Computed values

formula	space group	case	measured	functional	remark	result
chalcopyrite zinc silicon arsenide	I-42d	with -1% equibiaxial strain parallel to (001) in the ordered crystal's frame	unstrained ZnSiAs2 (tetragonal, I-42d): a = 5.6, c = 10.88 Å	PBEsol	-	lattice parameter a 5.538 angstrom; unit-cell parameter c 11.04 angstrom
Pb2ZrSnO6	P4mm	-	-	LDA	-	E_f -2.29 eV atom⁻¹
HfZrBr3Cl3	P31m	point defect Se_Cl, Se doping level: 11.1%	-	PBE+D3(BJ)	-	electronic density of states near the Fermi level (within about 0.4 eV) 0.171 states/eV per atom
RhCo	-	film with its surfaces parallel to the (001) planes, film thickness ca. 8 Å, Miller–Bravais indices {10-11} in the underlying hexagonal lattice	-	PBE	-	electronic density of states near the Fermi level (within about 0.2 eV) 1.421 states/eV per atom; spin polarisation in the vicinity of the Fermi level -36.44 %; largest local magnetic moment (spin contribution) 1.904 Bohr magnetons
Li3Cl2Br	P3m1	-	-	PBE	-	bulk modulus B0 23 GPa
TiWSe4	P-6m2	-	-	LDA+SOC	doubtful: the average over energy may be far from the value at the Fermi level itself, and can even change the other way	electronic density of states near the Fermi level (within about 0.4 eV) 0.342 states/eV per atom
CoNiSi4	R-3m	point defect Ni_i[0], relative to the pure elements, supercell of 24 atoms	-	PBEsol	-	energy of formation 0.50 eV
TaRe2 (110)	I4/mmm	thickness t = 11.1 Å	-	PBE	doubtful: it includes the strain energy of another functional's geometry	surface energy per unit area 2.72 J/m²
BaTlSiH (11-20)	P3m1	thickness t = 11.3 Å	-	LDA	-	conduction band minimum below the vacuum level 3.62 eV
GaBP2	R3m	-	-	PBE	-	isotropic shear modulus μ (Hill approximation) 77.65 GPa; VRH-averaged elastic modulus E 186.2 GPa; second-order elastic constant C11 198.6 GPa; second-order elastic constant C12 46.72 GPa; second-order elastic constant C13 44.37 GPa; second-order elastic constant C33 266.4 GPa
WC-type niobium mononitride (11-20)	-	thickness t = 7.3 Å	-	LDA	-	electronic density of states near the Fermi level (within about 0.2 eV) 0.570 states/eV per atom
zinc-blende gallium(III) arsenide	F-43m	point defect V_As[0], supercell of 54 atoms	-	RPBE	-	theoretical energy separation between the highest filled and lowest empty states 0.000 eV